DFT results

Within r2SCAN+rVV10, PaSBr3 (space group C2/m) is found to have an electron effective mass of 24.00 m₀.
HgTlAt (space group P4/nmm) was studied in r2SCAN+rVV10, where its electron effective mass equals 0.17 m₀.
(NH4)2H2P2O6 (space group Pccn) was studied in r2SCAN+rVV10, where its electron effective mass equals 0.97 m₀.
Rb2KAs2Cl9 (space group P321) was studied in r2SCAN+rVV10, where its electron effective mass equals 0.55 m₀.
Within r2SCAN+rVV10, Cd2GeI6 (space group R-3m) is found to have an electron effective mass of 0.54 m₀.
Cs3ScSe3 (space group C2/m) was studied in r2SCAN+rVV10, where its electron effective mass equals 2.20 m₀.
Rb2Mg2HF5 (space group P4/mmm) was studied in r²SCAN, where its electron effective mass equals 0.99 m₀.
Within r2SCAN+rVV10, the samarium erbium indium selenide SmErIn2Se4 (space group P2/m) is found to have an electron effective mass of 0.69 m₀.